| crystal | symmetry | system | method | remark | result |
|---|---|---|---|---|---|
| BaSr3Ti4O12 | I4mm | - | Boltzmann equation in the hybrid HSE06 | - | κph anisotropy ratio (max/min, 300 K, HSE06-BTE) 1.63; phonon thermal conductivity κph in the direction where it is lowest, from the Boltzmann equation with HSE06 at 300 K 2.96 W/m-K; average fractional linewidth Γ/ω at T = 300 K from the HSE06 phonon BTE 6.19 %; average lattice thermal conductivity at 300 K from the Boltzmann transport equation (HSE06) 4.19 W/m-K; isotropically averaged κph for 20 nm grains at 300 K at the HSE06 level 3.6 W/m-K |
| Rb6BaPb8O12 | R3 | - | r2SCAN | - | formation energy -1.45 eV per atom |
| CsNaSn2Sb2 | R-3m | - | r²SCAN+rVV10 | - | density ρ 4.92 g cm⁻³; signed distance to the hull of all other phases (positive above) 16 meV/atom; E_coh 2.78 eV per atom |
| PbSnS2 | Pmc2_1 | temperature: 600, bands: hse06, carriers: electrons, doping: 19 | strained cells' stresses (r²SCAN+rVV10) | - | longitudinal modulus used as AMSET input 65 GPa |
| (101)-oriented SrIr2O4 surface | P2_1/m | - | r2SCAN | - | ionization potential (IP) 3.97 eV |
| CoCr(BO3)2 | R-3 | temperature: 300 | r²SCAN+U | without scattering by spins | lattice thermal conductivity along the most conductive direction at 300 K (BTE, r2SCAN+U) 49.67 W/m-K; directionally averaged isotopically pure lattice thermal conductivity κ_lat at 300 K from the Boltzmann transport equation with r²SCAN+U 48.02 W/m-K; lattice thermal conductivity along the a axis at 300 K from the Boltzmann transport equation with r2SCAN+U 49.67 W/m-K; lattice thermal conductivity along the b axis at 300 K (BTE, r2SCAN+U) 49.67 W/m-K; r²SCAN+U Boltzmann transport lattice thermal conductivity κ_lat along [001] at 300 K 42.71 W/m-K |
| GaTi3N2 | P6_3/mmc | - | r2SCAN | - | formation energy -1.52 eV per atom |
| Cu3Ag3Sn4Si6P12 | C2 | - | HSE06 | - | V/N 19.2 Å3/atom |
| CaCuP3 | P212121 | - | r2SCAN | - | density ρ 3.48 g cm⁻³; signed distance to the hull of all other phases (positive above) 43 meV/atom; E_coh 3.84 eV per atom |
| Fe4RuSi5 | R-3m | spin-orbit: if heavy | r2SCAN | - | logarithmic moment ω_log of the Eliashberg spectral function at the r2SCAN level, after any spin-orbit correction 17.8 meV; electron–phonon coupling constant times mean square phonon energy (r2SCAN, including any spin–orbit correction) 43 meV² |
| W2OsN | P4/nmm | (001) surface | r2SCAN | - | surface energy per unit area 0.54 J m⁻² |
| V9CN8 | P-6m2 | spin-orbit: if heavy | r2SCAN | - | r2SCAN resistivity of a square wire of width 8 nm at 300 K, including any spin-orbit correction 46.3 micro-ohm cm |